trigonal GaAlN2 (P3m1), +3% biaxial (0001) strain at constant perpendicular cell length by PBEsol -> mean distance to the nearest neighbour 1.943 Å, shortest distance from N to its first shell of neighbours 1.917 Å, longest distance from N to its first shell of neighbours 1.987 Å
orthorhombic VW3 (Cmmm), +1% biaxial (001) strain at constant perpendicular cell length by r2SCAN -> density of states within about 0.2 eV of the Fermi level 0.463 states/eV per atom
monoclinic MnBiTe3 (C2/m) by rev-vdW-DF2 -> lattice constant a 7.328 Å, lattice constant b 12.52 Å, lattice constant c 6.830 Å, density 7.179 g/cm³, mean distance to the nearest neighbour 2.759 Å, β of the conventional cell 107.3 °
hexagonal LuAuGe (P6_3mc) by MACE-MPA-0 (machine-learned potential) -> formation energy -0.79 eV/atom
rhombohedral ZnBi2TiO6 (R3) by PBEsol (remark: doubtful) -> mean electron effective mass 1.30 m_e
rhombohedral SrCaPt3O8 (R3m) by PBE -> lattice constant a 6.351 Å, lattice constant c 15.76 Å, density 7.609 g/cm³, mean distance to the nearest neighbour 2.097 Å
orthorhombic LuInSn (Imma) by revPBE -> volume 27.1 Å³/atom
Mg2SnBr6, sheet, -0.8% biaxial strain in its plane by HSE03 -> ionization energy 6.61 eV
monoclinic YSc3GaN5 (Cm) by PET-OMAD-S (machine-learned potential) (remark: without LO-TO splitting) -> highest zone-center phonon frequency 623 cm-1
monoclinic In2GaAlO6 (Cm) by PBEsol -> volume 11.4 Å³/atom
hexagonal TiAl (P-6m2) by PBEsol -> density of states within about 0.2 eV of the Fermi level 1.252 states/eV per atom, mean Fermi velocity 2.952 10⁵ m/s, largest spin moment on one atom 0.000 μB
WMoN2 (P-3m1) by PBE (remark: doubtful: the cells may differ in a second way, such as a distortion that only some of them made, so their differences needn't come from the stated change) -> volume 10.1 Å³/atom